Simulation summary

According to r2SCAN meta-GGA, the (001) surface of CuI2Br (space group P21/m) (10.3 Å film) has an average nearest-neighbor distance ⟨d_NN⟩ of 2.494 Å, a z_max − z_min of the slab's atomic positions of 9.058 Å and a minimum distance between any two atoms of 2.398 Å.
According to TM, a neutral oxygen monovacancy in cubic SrCu3O4 (space group Pm-3n) (pure-element reservoirs, 32-atom supercell) (remark: doubtful: it includes the strain energy of another functional's geometry) has a formation energy E_f of 2.22 eV.
According to TM, tetragonal Ti2CrGa2 (space group P4/mbm) has a density of electronic states g(E) within roughly 0.4 eV on either side of the Fermi level of 0.756 states/eV per atom, a spin polarisation in the vicinity of the Fermi level of -42.03 % and a highest spin moment of any atom of 2.172 Bohr magnetons.
At the HSE06 hybrid DFT level, a neutral zirconium monovacancy in monoclinic PZT 50/50 (space group Cm) (calculated in a cell of 40 atoms) shows an average outward displacement of the defect's nearest neighbors of 0.161 Å and a maximum atomic displacement in the host lattice of 1.034 Å.
According to SCAN+rVV10, the (100) surface of Ga3NAsSb (space group Imm2) (7.5 Å film) has a density of electronic states g(E) within roughly 0.2 eV on either side of the Fermi level of 0.133 states/eV per atom.
According to DFT-LDA, the (11-20) face of rhombohedral InAl3P2Sb2 (space group R3m) (thickness t = 10.5 Å) has a calculated energy band gap of 0.71 eV.
According to MGGAC, a neutral Zn vacancy in ZnTiO3 (space group P-1) (30-atom cell) has a total spin magnetic moment of the cell of 2.001 Bohr magnetons and a highest spin moment of any atom of 0.727 Bohr magnetons.
At the r2SCAN meta-GGA level, the (010) face of monoclinic La3NPSb (space group P21/m) (thickness t = 12.9 Å) shows an average nearest-neighbor distance ⟨d_NN⟩ of 2.575 Å, a z_max − z_min of the slab's atomic positions of 10.72 Å and a minimum distance between any two atoms of 2.145 Å.
At the HSE06 hybrid DFT level, substitutional niobium on the tellurium site in rhombohedral Li2SiTeO6 (space group R3) (1 out of 7) shows a cell parameter a of 4.898 Å, a length of lattice vector c of 14.30 Å, a mean dopant-site bond length (CN = 6) of 1.966 Å and a change in cell volume per atom of 0.234 %.
According to r2SCAN meta-GGA, the (100) surface of Fe7Ir (space group I4/mmm) (4.0 Å film) has a specific surface energy of 2.51 J/m2.
At the HSE06 hybrid DFT level, Ba2CN2Br2 (space group C2/m) shows a minimum distance between any two atoms of 1.229 Å.
According to N12, the (100) face of tetragonal Mg2Zn2Al (space group P4/mbm) (thickness t = 9.9 Å) has a density of electronic states g(E) within roughly 0.2 eV on either side of the Fermi level of 0.425 states/eV per atom.
At the HSE06 hybrid DFT level, tetragonal Sc2HfIr9 (space group P4/mmm) shows a density of electronic states g(E) within roughly 0.4 eV on either side of the Fermi level of 0.667 states/eV per atom.
According to r2SCAN+rVV10, a neutral nickel monovacancy in orthorhombic MoNiB2 (space group Pnma) (pure-element reservoirs, 32-atom supercell) has a formation energy E_f of 1.64 eV.
At the GGA-PBEsol level, Ir8Cu (space group I4/mmm) shows a bulk modulus B of 351 GPa.
According to SevenNet-l3i5 (machine-learned potential), a neutral palladium monovacancy in orthorhombic K2PdF3Cl (space group Amm2) (pure-element reservoirs, 28-atom supercell) has a formation energy E_f of 2.18 eV.
According to GGA-PBEsol, the (100) face of monoclinic chromium diphosphide (space group C2/m) (thickness t = 10.6 Å) has a density of electronic states g(E) within roughly 0.2 eV on either side of the Fermi level of 0.467 states/eV per atom.
At the r2SCAN+SOC level, Pd6InSb (space group I4/mmm) shows a density of electronic states g(E) within roughly 0.4 eV on either side of the Fermi level of 0.467 states/eV per atom.
According to r2SCAN meta-GGA, the (010) face of monoclinic NbW3Mo6 (space group P21/m) (thickness t = 6.7 Å) has an E_vac − E_F of 4.74 eV.
According to mBEEF, the (10-10) face of trigonal LaScPd2Ga2 (space group P-3m1) (thickness t = 11.5 Å) (remark: doubtful: it includes the strain energy of another functional's geometry) has a specific surface energy of 1.49 J/m2.
According to SevenNet-l3i5 (machine-learned potential), the (100) face of tetragonal molybdenum monoboride (thickness t = 4.7 Å) has a specific surface energy of 2.83 J/m2.
According to r2SCAN meta-GGA, the (11-20) face of trigonal YScCu2O4 (space group P-3m1) (thickness t = 5.0 Å) has a specific surface energy of 1.16 J/m2.
At the r2SCAN meta-GGA level, NbMnCoGa (space group F-43m) (remark: doubtful: the average over energy may be far from the value at the Fermi level itself, and can even change the other way) shows a density of electronic states g(E) within roughly 0.4 eV on either side of the Fermi level of 0.301 states/eV per atom.
At the PBEsol+DMFT level, orthorhombic VCr2Pt8 (space group Immm) shows a long-time d-shell moment in the paramagnet (maximum over sites) of 3.282 Bohr magnetons and a max. instantaneous d moment of 3.570 Bohr magnetons.
At the r2SCAN meta-GGA level, Mn3V2PtC2 (space group Cm) (remark: doubtful) shows a density ρ of 8.991 g/cc, an average nearest-neighbor distance ⟨d_NN⟩ of 2.143 Å, a cell parameter a of 12.47 Å, a b of 2.970 Å, a length of lattice vector c of 5.359 Å and an angle between the a and c axes of the conventional cell of 115.4 °.
According to r2SCAN meta-GGA, monoclinic Nb2ZrVB3 (space group Cm) has a bulk modulus B of 172 GPa.
According to optB88-vdW, monoclinic V4CrW (space group P2/m) has a density of electronic states g(E) within roughly 0.4 eV on either side of the Fermi level of 1.234 states/eV per atom.
According to r2SCAN+SOC, tetragonal Sr2ScIr4Ge3 (space group P-4m2) has a density of electronic states g(E) within roughly 0.4 eV on either side of the Fermi level of 0.445 states/eV per atom.
According to PET-OMat-S (machine-learned potential), the (100) face of tetragonal SrCaAg (space group I4mm) (thickness t = 9.5 Å) has a specific surface energy of 0.50 J/m2.
According to GGA-PBEsol, Cd2HgZn3S6 (space group Pm) has a Hill shear modulus of 23.37 GPa, a VRH-averaged elastic modulus E of 62.88 GPa and a Hill-averaged Poisson ratio of 0.346.
According to mBEEF, rhombohedral V2CAs2 (space group R-3m) has a calculated energy band gap of 0.00 eV.
At the r2SCAN meta-GGA level, a neutral iridium monovacancy in orthorhombic Sr2IrGe (space group Amm2) (calculated in a cell of 32 atoms) shows a density of electronic states g(E) within roughly 0.4 eV on either side of the Fermi level of 0.556 states/eV per atom.